Computed values

At the DFT-PBEsol level, Zr₄CN₃ (R-3m, rhombohedral) shows a theoretical band gap of 0.0 eV. According to DFT-HSE06, gold(I) chloride (AuCl) (Cmme, orthorhombic) has a theoretical band gap of 2.7 eV. At the DFT-HSE06 level, gallium monochloride (GaCl) (Cmcm, orthorhombic) shows a theoretical band gap of 1.7 eV. According to DFT-HSE06, gallium(III) telluride (Ga₂Te₃) (Cc, monoclinic) has a theoretical band gap of 1.4 eV. Measurements on Ga2Te3 (defect zincblende, F-43m) find a band gap of 1.35 eV. At the DFT-HSE06 level, famatinite-type Cu₃SbSe₄ shows a theoretical band gap of 0.3 eV. Measurements on it find a band gap of 0.3 eV (direct, approximate). At the DFT-r2SCAN level, KTaTe2 (P63/mmc) shows a theoretical band gap of 0.8 eV. According to DD-r²SCANH with spin-orbit coupling, CsAg3S2 (P-3m1) has a theoretical band gap of 3.5 eV. At the DFT-HSE06 level, RbAg(IO3)4 (C2) shows a theoretical band gap of 2.4 eV. According to DFT-r2SCAN, Li₂AuGa (F-43m, cubic) has a theoretical band gap of 0.0 eV. At the DFT-HSE06 level, SrThN2 (P63/mmc) shows a theoretical band gap of 1.8 eV. According to GW (G₀W₀@r²SCAN), Ra2YNbO6 (Fm-3m) has a theoretical band gap of 4.8 eV. At the DFT-HSE06 level, YWN₃ (R3c, rhombohedral) shows a theoretical band gap of 2.5 eV.